As measured, unstrained PbF2 (cubic, Fm-3m) has a band gap of 5.0 eV. PBEsol gives PbF2 [Fm-3m] (+4.5% shear strain between [110] and [001]) a calculated band gap of 4.30 eV.

MACE-MPA-0 (machine-learned potential) gives PbZn4S4Se [R3m] (remark: without LO-TO splitting) a highest zone-center phonon of 312 cm-1.

When unstrained SrTiO3 (cubic perovskite, Pm-3m) is measured, the band gap is 3.3 eV (indirect, approximate). PBE predicts that strontium titanate (SrTiO3) [R3m] (lattice parameters set to BaTiO3 values) has a calculated band gap of 2.65 eV.

r²SCAN+D3(BJ) predicts that SnZnO2 [P4mm] (pressurized to 0.5 GPa) has a volume of 16.3 Å³/atom.

PBEsol predicts that Ti6CN5 [P2/m] (-1.5% strain applied along the [010] axis) has a volume of 9.3 Å³/atom.

PBE gives a freestanding sheet of SnScSbTe4 a hole mass (harmonic mean over directions) of 0.206 m_e.

PBE gives CdZn3Se4 [R3m] an electron effective mass of 0.08 m_e.

PBEsol gives LiFeNb2O6 [Pmm2] (pressurized to 8 GPa) a calculated band gap of 0.00 eV.